crystal  symmetry  case  functional  remark  result
low-density a-InGaZnO4 (ρ = 5.53 g/cm³)  -  In atom (bonded to 5 O; 3.72 Å from the defect) at interstitial H (charge -1; as H on metal; nearest metals In at 1.9 Å, In at 2.0 Å, In at 3.6 Å, In at 3.7 Å and In at 3.7 Å)  r2SCAN  not checked against measurements; a learned potential made the glass; usually not the lowest form at this charge; without the cell's charged background, about 0.2 eV higher per unit of positive charge; with the core hole its sign may differ  initial-state In 1s core-level shift (CLS) from the mean In binding energy in the defect-free film 0.19 eV; initial-state In 1s core-level binding energy shift relative to the same atom in the defect-free structure -0.20 eV
clean Mo(110) surface  -  reaction MoO2Br2 → MoO2Br2* (between the inhibitors) at a full inhibitor layer of bis(dimethylamino)dimethylsilane (bound by SiMe2(NMe2)2 → SiC6H17N2* + ½ H2; 2.0 per nm²), supercell area of 1.54 nm²  r²SCAN+rVV10  not checked against measurements; the adsorbed precursor is ionized, so this holds only at about one per cell; the inhibitors move aside, over an unknown barrier; the top may be a constrained point on the way into the layer  activation barrier relative to the adsorbed state 0.13 eV
a free-standing (112) film of 8 cation layers cut from tetragonal (P42/nmc) HfO2  -  indexed on a 3.6 × 3.6 × 5.2 Å cell, in-plane lattice relaxed, with areas as cut, bare  r²SCAN+rVV10  not checked against measurements; the film left that phase as it relaxed, and what it became depends on the search  effective coordination number (ECN) in cation layer 1 from the surface, top and bottom averaged 5.8; effective coordination number (ECN) in cation layer 2 from the surface, top and bottom averaged 6.7; effective coordination number (ECN) in cation layer 3 from the surface, top and bottom averaged 6.7; effective coordination number (ECN) in cation layer 4 from the surface, top and bottom averaged 6.7
reaction Ru(dmbd)(CO)* → Ru(dmbd)* + CO* on Ru(10-15)  -  dmbd: 2,3-dimethylbutadiene  harmonic transition-state theory on RPBE//rev-vdW-DF2  -  log10 of the forward rate constant in s⁻¹ at 200 °C 11.8; log10 of the forward rate constant in s⁻¹ at 300 °C 12.1; log10 of the forward rate constant in s⁻¹ at 400 °C 12.4; 300 °C reverse rate constant per site at unit coverages, log10(k/s⁻¹) 12.6
quartz (SiO2)  P3_221  Mg–vacancy defect pair (MgSi–VO), charge -2, atom: Mg with 3 O at 1.90 Å, part of the defect  HSE06 ΔSCF on r²SCAN geometries  such values missed their lab check, which had only other elements; the frozen core may make Mg's shifts 10 to 20% too large  Mg 2p core-level shift with respect to Mg_Si in the -2 charge state 0.26 eV
rutile TiO2  -  (001) film at +0.5% biaxial strain, space group I212121, the ideal rutile cell's axes a ≤ b, single domain at 0 K and fixed strain  PBEsol  the same calculation in r2SCAN+rVV10 missed its lab check; its symmetry isn't settled; undoped rutile TiO2 comes out much too soft  average static dielectric constant 380; total (electronic + ionic) out-of-plane dielectric constant 690; a-axis static dielectric constant 228; b-axis static dielectric constant 228; static εr along c 690
Si(110) surface with each topmost Si atom bonded to one H atom  -  etch step (*Si)(*SiH)2SiH + HCl(g) → (*SiH)2SiHCl + *SiH (HCl breaking the Si-Si back bond), in-plane cell area of 1.25 nm²  rev-vdW-DF2//r²SCAN+rVV10  r2SCAN+rVV10 missed its lab check on barriers  Ea (from the adsorbed state) 2.03 eV; barrier height relative to the separated reactants 1.89 eV; energy barrier for the reverse reaction 2.28 eV; overall Ea (max. rise from any state to a later state) 2.03 eV
amorphous In-Ga-Zn oxide (In:Ga:Zn = 2:1:2)  -  Ga atom (bonded to 4 O at 1.81 to 1.91 Å), defect-free, quenched sample 1  r²SCAN with semicore states  such values missed their lab check; a learned potential made the glass  nuclear quadrupole coupling constant C_Q of ⁷¹Ga -15.5 MHz
H/4H-SiC(0001) (1 ML, Si on-top sites)  -  band of the antisymmetric C-H stretch of CH3 bonded to Si (6 modes per cell) at the reacting site after the step Si-H* + SiMe3(NMe2) → Si-SiMe3* + HNMe2, simulation cell of 1.0 nm²  PBEsol  the product may have lower forms  intensity-weighted mean harmonic frequency 3035 cm-1
bare Cu(111) surface  -  ordered monolayer of the sulfonic acid C4H10O3S (R-SO3H → RSO3* + ½ H2, R = butyl), surface density 4.55 molecules per nm², 1 in each cell  optB88-vdW on rev-vdW-DF2 geometries  this kind of calculation missed its lab check; such changes were mostly too negative; noisy by about 0.05 eV  WF shift vs. uncoated substrate -0.09 eV
a-SiC:H with 42 at.% H (modeled as Si40C44H60)  -  reaction Si-Si + NH3 → Si-NH2 + H-Si of one molecule with one Si-Si bond, at a representative 2.21 Å Si–Si bond, attacked Si coordinated by 1 H, 2 C and 1 Si, leaving Si by 3 C and 1 Si at 88°, 100° and 115° to the bond  PBE0-D3(BJ) on r²SCAN+rVV10 geometries  the glass is a bond-switching model  computed Eg (Γ point, unreacted cell without the molecule) 4.32 eV; computed Γ–Γ gap of the periodic cell at the reactant-complex geometry 4.30 eV
pristine TiN(100)  -  surface N atom (bonded to 5 Ti, and to Ta of the adsorbate; 0.1 Å above the adsorbate-free surface's top heavy atom) beside intact adsorbed TaCl5, surface coverage 0.86 nm⁻²  r²SCAN on r²SCAN+rVV10 geometries  -  initial-state Bader charge of N (no core hole) -1.88 e; N Bader charge (core-hole state, incl. hole charge) -1.57 e
alpha-Ga2O3  R-3c  interstitial K (K_i)  DD-RSH-CAM + a hydrogenic model with r²SCAN's band mass  a lower state may be missing; the host's gap may be too wide; this method missed its lab check  (+/0) CTL above the VBM 5.89 eV; (+/0) CTL below the CBM 0.02 eV
amorphous In-Zn oxide (In:Zn = 1:3)  -  O atom (bonded to 1 In and 3 Zn; 3.99 Å from the defect) at interstitial H (charge -1; as H on metal; nearest metals Zn at 1.7 Å, Zn at 1.7 Å, In at 2.6 Å, Zn at 2.8 Å and Zn at 3.0 Å)  LAK on r²SCAN geometries  such values missed their lab check; a learned potential made the glass; usually not the lowest form at this charge; includes a lasting rearrangement of the glass  oxygen-17 quadrupolar coupling C_Q -1.17 MHz
zinc-blende Si0.5Ge0.5  F-43m  interstitial Cu (Cu_i), an ordered alloy, charge 0, spin 1/2, about Td symmetry, nucleus: Si with 4 Ge at 2.40 Å, 9.9 Å from the atom with the most spin, mean of 12 alike  PBEsol on HSE06 geometries  probably depends on the cell's size  atomic spin population (Voronoi partitioning) 0.006 electrons
In-substituted wurtzite Al0.83Sc0.17N (8.33% cation-site substitution)  -  zero stress, single Al36Sc8In4N48 SQS, homogeneous polarization switching via the nonpolar h-BN-like phase  PBEsol  not checked against measurements  transition-state energy for polarization switching, relative to the initial polar state 149.7 meV per formula unit; energy offset of the reversed-polarization state from the starting state, without dopant migration 2.2 meV per formula unit; ferroelectric polarization Ps along c, half of the total reversal 2P_s 121.5 μC/cm²
an isolated pair of neutral Si atoms  -  lowest electronic state found, the interaction energy over the bare nuclei's repulsion  scalar-relativistic r²SCAN  not checked against measurements  Coulomb screening factor for atoms 0.9 Å apart 0.0242; Coulomb screening factor for atoms 1 Å apart 0.0181; Coulomb screening factor for atoms 1.1 Å apart 0.0135; Coulomb screening factor for atoms 1.2 Å apart 0.00985; Coulomb screening factor for atoms 1.3 Å apart 0.00684; Coulomb screening factor for atoms 1.4 Å apart 0.00437
slab of GaN(10-10) with one OH adsorbed at each top-layer Ga site and one H at each top-layer N site  -  etch step *Ga + *NH2 + HF(g) → *Ga-F + NH3(g) (HF turning NH2 into NH3; once the site has reacted with 1 HF), in-plane cell area of 0.99 nm²  r²SCAN+rVV10  -  pre-reaction highest occupied energy level of the slab with respect to vacuum -6.82 eV; lowest unoccupied level of the slab relative to the vacuum level before reaction -3.93 eV; highest occupied energy level of the slab relative to vacuum after the reaction step and removal of any gaseous product -6.89 eV; E_LUMO − E_vac of the slab (after the step, any gaseous product desorbed) -4.01 eV
V_Si near SiO2/4H-SiC on the polar (0001) and (000-1) faces  -  Si-terminated (0001) 4H-SiC/SiO2 interface 1, site 3.2 Å from it on the 4H-SiC side, bonded to 4 C  r2SCAN  one site in one model; the same calculation in HSE06 missed its lab check  U_eff (q = -2) 0.67 eV; U_eff (q = -3) 0.50 eV
C2H2* → 2 CH* on N-precovered Rh(111) (4.0 N/nm²)  -  A = 1.01 nm²  r²SCAN+rVV10//rev-vdW-DF2  the same calculation in rev-vdW-DF2 missed its lab check on clean surfaces' barriers; the saddle has no imaginary mode on a rigid slab; DFT didn't follow the whole path; the slab's lower magnetic state isn't used  activation energy from the adsorbed reactant 0.66 eV; reverse barrier referenced to the products adsorbed separately 0.86 eV
5-atom Al cluster on the Ta(110) surface  -  most stable structure located, not reacted with the substrate  RPBE  the same calculation in r2SCAN+rVV10 missed its lab check  energy released per atom when isolated adatoms aggregate into the cluster (positive if exothermic) 0.32 eV; energy required to detach a single atom from the cluster onto the bare surface as an isolated adatom 0.42 eV; energy per atom above the bulk-metal reference -0.47 eV; average energy per atom needed to remove all atoms of the cluster from the surface to vacuum as free atoms 3.62 eV; binding energy relative to separate adsorbed clusters of 3 and 2 atoms (positive if bound) 0.61 eV
ferroelectric LiTaO3  -  Mg replacing Ta (MgTa)  DD-RSH-CAM  the carriers may be the host's own; a charge may not be stable  (3+/+) CTL above the VBM 1.85 eV; (3+/+) CTL below the CBM 4.77 eV
a-ZrO2  -  reaction Zr-O + NH3 → Zr-NH2 + H-O of one molecule with one Zr-O bond, single reaction site picked for a low TS: breaking bond 2.03 Å, first shell of attacked Zr 7 O, first shell of leaving O 3 Zr, angles to the bond at leaving atom 106° and 110°  PBE0-D3(BJ) on r²SCAN+rVV10 geometries  the same calculation in r2SCAN+rVV10 missed its lab check on reaction energies; a learned potential made the glass; other bonds change too; the search is unsure in glasses with a metal; the attacked bond doesn't fully break  reaction energy relative to the gas-phase molecule and the pristine glass (negative = exothermic) -0.19 eV
gaseous Rh(CH2CHCHCH2)Cp  -  -  ωB97M-V//PBE0-D3(BJ)  -  ground-state spin multiplicity (2S+1) 1
orthorhombic (Pca2_1) Hf0.5Zr0.5O2(111) ferroelectric capacitor with Ru(0001) electrodes at zero bias  -  6 cation planes thick, ordered alloy, hcp Ru strained to fit the film, abrupt single-domain model, polarization counted from cubic fluorite, with Ta in place of all the outermost cations and 1/2 O added for each outermost cation at its top interface, polarized toward the top interface, at the interface that the polarization points toward  r²SCAN+rVV10  not checked against measurements; the film became distorted at an interface; the film reconstructed here  interfacial O–Ru contact density (O in the film, Ru in the electrode) 11.0 per nm²; shortest contact distance between film O and electrode Ru atoms 2.11 angstrom; average length of interfacial contacts between O atoms of the film and Ru atoms of the electrode 2.15 angstrom; interfacial Ta–Ru contact density (Ta in the film, Ru in the electrode) 24.3 per nm²; shortest contact distance between film Ta and electrode Ru atoms 2.44 angstrom; average length of interfacial contacts between Ta atoms of the film and Ru atoms of the electrode 3.32 angstrom
HfCl4 adsorbed on fluorinated α-Al2O3(1-102) with 8.2 terminal F and 8.2 bridging F per nm²  -  coverage 0.82 × 10¹⁴ cm⁻², molecular state  r²SCAN+rVV10  partly dissociated, with a bond stretched by over 18%; the surface is metastable, as it has a lower form; at best metastable, as a reacted form is lower in r2SCAN+rVV10; a bond of the surface opens  E_def(surface) 1.99 eV; ΔE_def of the adsorbate 2.50 eV; interaction energy between the distorted adsorbate and distorted surface -6.34 eV; ΔEc,nl on adsorption (nonlocal dispersion term) -0.43 eV; adsorption ΔZPE 0.03 eV; highest-frequency harmonic mode of the adsorbate 486 cm-1
amorphous Si3N4 with 4.3 NH2 and 4.3 NH per nm²  -  reaction [C4H7O2]* + Mo(CO)6 → [C4H7O2]Mo(CO)5* + CO at a full inhibitor layer of butanoic acid (bound by nPrCOOH + NH2* → C4H7O2* + NH3; 4.3 per nm²), less one molecule per cell,, 1.16 nm² cell  r²SCAN+rVV10  one patch of a glass that a learned potential made; the slab has a lower form  Bader charge of the reacting O atom at the transition state -1.25 e; Bader charge of the reacting Mo atom at the transition state 1.46 e; Bader charge of the reacting C atom at the transition state 1.19 e
Hf0.25Zr0.75O2:Ce (Pca2₁, Ce on 3.12% of cation sites)  -  no applied stress, Zr24Hf7CeO64 quasirandom supercell (one configuration), homogeneous reversal via polar-spacer layer interchange  r²SCAN+rVV10  not checked against measurements  energy offset of the reversed-polarization state from the starting state, without dopant migration -1.0 meV per formula unit; ferroelectric polarization Ps along c, half of the total reversal 2P_s 52.6 μC/cm²
WCl6 + N2H4 → W(NH2NH)Cl5 + HCl (gas-phase protonolysis)  -  -  ωB97M-V//ωB97X-D3(BJ)  this method missed its lab check on transition metals' reaction enthalpies  ΔH_rxn at 298 K -69.2 kJ/mol; ΔG_rxn (100 °C, 1 bar) -66.3 kJ/mol; ΔG_rxn (200 °C, 1 bar) -66.1 kJ/mol; ΔG_rxn (300 °C, 1 bar) -66.1 kJ/mol; ΔG_rxn (400 °C, 1 bar) -66.3 kJ/mol
Sn substituting for S in free-standing monolayer 2H-WS2  -  -  r²SCAN+rVV10  a lower bound, as the guest's own compounds aren't counted; not checked against measurements  W-rich formation energy for charge state q = 0, with tin supplied from α-Sn 2.20 eV; S-rich formation energy for charge state q = 0, with tin supplied from α-Sn 3.48 eV